PBEsol predicts that the (11$\bar{2}$0) facet of TiVMo$_{2}$N$_{4}$ (P$\bar{6}$m2) (4.2-Å-thick slab) has a work function of 3.84 eV.

PBEsol gives the (1 1 0) facet of La$_{3}$GaO (P4/mmm) (10.7-Å-thick slab) a work function of 2.84 eV.

r²SCAN gives the (0 1 0) facet of Sr$_{3}$Au$_{2}$Ga$_{4}$ (C2/m) (6.7-Å-thick slab) a work function of 3.19 eV.

PBEsol predicts that the (1 0 1) facet of Zr$_{4}$NiAg (P4/mcc) (8.2-Å-thick slab) has a work function of 3.63 eV.

r²SCAN predicts that the (0 0 1) facet of Ta$_{5}$NbMo$_{6}$ (Immm) (13.5-Å-thick slab) has a work function of 4.66 eV.

PBEsol gives the (1 1 0) facet of Co$_{2}$Ni (I4/mmm) (3.4-Å-thick slab) a work function of 4.82 eV.

WC gives the (010) surface of HfTiN2 (Pmmn) (8.7 Å film) a work function of 2.26 eV.

HSE06 predicts that the (1 0 0) facet of Cu$_{8}$GaAl$_{2}$ (P$\bar{1}$) (7.1-Å-thick slab) has a work function of 4.27 eV.